{"compound": "NaMnP (100) surface", "space_group": "P4/nmm", "system": "9.3 Å slab", "method": "PBE", "work function [eV]": 3.25}
{"compound": "PdNiGaAs", "space_group": "Pmn21", "system": "(010) surface, 16.9 Å film", "method": "r²SCAN", "work function [eV]": 4.93}
{"compound": "Mg10CdPb (10-10) surface", "space_group": "P-62m", "system": "14.3 Å slab", "method": "PBEsol", "work function [eV]": 3.47}
{"compound": "AuCuSn2 (11-20) surface", "space_group": "P-3m1", "system": "8.6 Å slab", "method": "PBEsol", "work function [eV]": 4.51}
{"compound": "PdNiAlBi", "space_group": "Pmn21", "system": "(110) surface, 10.5 Å film", "method": "PBE", "work function [eV]": 4.23}
{"compound": "InC (0001) surface", "space_group": "P63/mmc", "system": "10.0 Å slab", "method": "WC", "work function [eV]": 4.28}
{"compound": "fcc silver (001) surface", "system": "4.1 Å slab", "method": "revPBE", "work function [eV]": 4.24, "observed": "work function = 4.64 eV (fcc, single crystal, (001) face)"}
{"compound": "VO2 (vanadium dioxide)", "system": "thin film exposing the (001) face, thickness ≈ 7 Å, Ti substituted for the outermost V", "method": "LDA", "work function [eV]": 4.25}
{"compound": "PdNiSi2 (010) surface", "space_group": "Pmn21", "system": "16.1 Å slab", "method": "PBEsol", "work function [eV]": 4.82}
{"compound": "CrTaTe4", "space_group": "Pmn21", "system": "sheet, 2 layers", "method": "LDA", "work function [eV]": 4.99}
{"compound": "In (indium)", "space_group": "Im-3m", "system": "(111) surface, 20.4 Å slab", "method": "r²SCAN", "work function [eV]": 3.96, "observed": "In (I4/mmm): work function = 4 eV"}
{"compound": "ordered Hf0.25Ti0.75 (110) surface", "space_group": "P4/mmm", "system": "10.6 Å slab", "method": "PBE", "work function [eV]": 3.99}
{"compound": "Hf3ZrN4", "space_group": "R-3m", "system": "(11-20) surface, 4.8 Å film", "method": "PBE", "work function [eV]": 3.62}
{"compound": "TaPbSe2 (11-20) surface", "space_group": "P-6m2", "system": "3.5 Å slab", "method": "PBE", "work function [eV]": 4.45}
{"compound": "RuPtGeSi (001) surface", "space_group": "P21", "system": "9.9 Å slab", "method": "r²SCAN", "work function [eV]": 4.48}
{"compound": "WNbO4 (010) surface", "space_group": "Cmmm", "system": "7.0 Å slab", "method": "PBEsol", "work function [eV]": 5.24}